Calculated properties

Within r2SCAN with a full core hole, an O atom (neighbours Zn at 1.97 Å (which has 4 O), In at 2.10 Å (6 O), In at 2.19 Å (4 O), In at 2.42 Å (7 O); 3.58 Å from the defect) at an O vacancy (charge 0; the missing O was bonded to 3 In and 1 Ga; nearest metals In at 1.9 Å, In at 2.1 Å, In at 2.3 Å, Ga at 2.9 Å and Zn at 3.3 Å) in In-Ga-Zn oxide (amorphous, 3:1:2 metal atomic ratio) (1 eV line broadening, absolute energy scale set by the measured peak of ZnO) (remark: not checked against measurements; a learned potential made the glass) is found to have a peak cross-section of the O K-edge absorption (1st of 4 peaks) of 0.94 Mb, a peak cross-section of the O K-edge absorption (2nd of 4 peaks) of 0.84 Mb, a peak cross-section of the O K-edge absorption (3rd of 4 peaks) of 0.59 Mb and a peak cross-section of the O K-edge absorption (4th of 4 peaks) of 0.38 Mb.

The reaction C(CH3)3* → H* + CH2C(CH3)2(g) (β-hydride elimination; the group's β H atom goes to the Ga atom that bore the alkyl) at a threefold atom at the trench's edge and the dimer atom that it bears (Ga-C(CH3)3 and bare As) on otherwise clean GaAs(001)-β2(2×4) (2.55 nm² cell) was studied in transition-state theory on RPBE//r2SCAN+rVV10 (remark: not checked against measurements), where its log10 of the rate constant of crossing the barrier in s⁻¹ (400 °C) equals 8.4, its log10 of the rate constant of crossing the barrier in s⁻¹ (550 °C) equals 9.5 and its log10 of the rate constant of crossing the barrier in s⁻¹ (700 °C) equals 10.3.

Within rev-vdW-DF2, an ordered monolayer of C6H6O (R-OH → RO* + H*, R = phenyl, H* on a surface anion) on bare tetragonal SrTiO3(001), SrO-ended (remark: not checked against measurements; a small difference, which magnifies errors) is found to have a reaction energy per added molecule (on going from 2.20 to 3.30 per nm², negative if favourable) of -1.5 eV and a reaction energy per added molecule (on going from 3.30 to 4.95 per nm², negative if favourable) of -1.2 eV.

Interstitial Pd in rhombohedral YOF (space group R-3m) was studied in DFT-r2SCAN, where its distance from the Pd atom to its nearest neighbour, O (charge +4) equals 2.06 Å, its distance from the Pd atom to its nearest neighbour, O (charge +3) equals 2.08 Å, its distance from the Pd atom to its nearest neighbour, O (charge +1) equals 2.13 Å, its distance from the Pd atom to its nearest neighbour, O (charge 0) equals 2.16 Å and its distance from the Pd atom to its nearest neighbour, F (charge -2) equals 2.52 Å.

Within LDA on r2SCAN+rVV10 geometries, a ferroelectric o-phase (Pca21) Hf<sub>0.5</sub>Zr<sub>0.5</sub>O<sub>2</sub> (001) layer between two grounded Mo (110) contacts (8 cation planes thick, ordered alloy, bcc Mo strained to fit the film, abrupt single-domain model, polarization counted from cubic fluorite, with 1/2 H added for each outermost cation at its top interface, at the top electrode) (remark: the same calculation in r2SCAN+rVV10 missed its lab check; includes any change in the interface's bonding) is found to have a change in the electron barrier on polarization switching (pointing away from the electrode minus toward it) of -0.40 eV.

An O atom (in CO; bonded to C) of the adsorbed product of the step CoCp(CO)2 → Co(C5H5)(CO)* + CO* on adsorbate-free Cu (100) facet (surface coverage 0.99 nm⁻²) was studied in RPBE ΔSCF on r2SCAN+rVV10 geometries (remark: not checked against measurements; the product may have lower forms), where its core-level O 1s binding-energy shift (relative to O bonded to C in gaseous CoCp(CO)2, after adding the adsorbate-free surface's work function) equals -3.36 eV.

An O atom (bonded to Ru, and to Al of the surface) of intact adsorbed RuO4 on F/a-Al<sub>2</sub>O<sub>3</sub> at 7.2 F atoms nm⁻² (surface coverage 0.90 nm⁻²) was studied in PBEsol ΔSCF on r2SCAN+rVV10 geometries (remark: its lab check passed, but had no case like this; one small patch, and a learned potential made the glass; the surface is metastable, as it has a lower form; less sure, as electrons probably drifted into a level that the hole pulls down), where its core-level O 1s binding energy (from the vacuum level of the adsorbate-free surface, calibrated to one measured line) equals 539.06 eV and its core-level O 1s binding-energy shift (relative to the substrate's own line) equals 1.32 eV.

The La<sub>Hf</sub>–La<sub>Hf</sub> center in HfSiO<sub>4</sub> (hafnium(IV) silicate) (space group #141) (charge 0, spin 1, about C1 symmetry, nucleus: La with 8 O at 2.27 to 2.52 Å, part of the defect, 6.05 Å from the atom with the most spin) was studied in DD-PBE0 on HSE06 geometries (remark: the defect's images may have set the spin's place), where its net spin on the atom (in its Voronoi cell) equals 0.014 electrons.

the gas-phase dissociation MgCp(OSiMe3) → MgCp + OSiMe3 was studied in PBE0-D3(BJ)//ωB97X-D3(BJ) (remark: not checked against measurements), where its bond dissociation energy at 0 K equals 4.74 eV.

An O atom (bonded to 2 In and 1 Ga; 3.29 Å from the defect) at an O vacancy with one H 2.1 Å away (charge -1; as H on metal; the missing O was bonded to 2 In and 1 Ga; the metals nearest to the vacant site are Ga at 1.6 Å, In at 2.0 Å, In at 2.2 Å, In at 3.7 Å and Ga at 3.7 Å) in amorphous InGaO_x (In/Ga = 1/1) was studied in LAK on r2SCAN geometries (remark: such values missed their lab check; a learned potential made the glass; it may ionize in a larger cell; metals trap two of the electrons, and in HSE06 such forms are almost never as stable as charge +1), where its quadrupole coupling C_Q of ¹⁷O equals 3.48 MHz.

Zn migration by the vacancy mechanism in zinc-blende GaP (space group F-43m) (path: the lowest for long-range travel, on Ga's site, paired with a vacancy of Ga, charge -4) was studied in DFT-HSE06 (remark: the pair may not be bound; not checked against measurements), where its migration barrier equals 2.05 eV.

the gas-phase dissociation ZnCpCl → ZnCl + Cp was studied in CCSD(T)//ωB97X-D3(BJ) (remark: not checked against measurements), where its bond dissociation energy at 0 K equals 3.24 eV.